Computed values

According to PET-OMAD-S (machine-learned potential), the (11-20) facet of trigonal MgPbSnSe3 (P3m1, #156) (slab thickness = 4.1 Å) has a surface formation energy of 0.24 J/m². At the PET-MAD-S 1.6+D3(BJ) (machine-learned potential) level, the (100) facet of tetragonal Zr2TiO6 (P42/mnm, #136) (slab thickness = 7.1 Å) shows a surface formation energy of 1.48 J/m². According to DFT (LDA), the (110) surface of WMoAl2 (P4mm) (9.1 Å film) (remark: doubtful: it includes the strain energy of another functional's geometry) has a surface formation energy of 2.16 J/m². According to EAM (force field), the (100) facet of tetragonal Ag8Al (I4/mmm, #139) (slab thickness = 12.8 Å) has a surface formation energy of 1.09 J/m².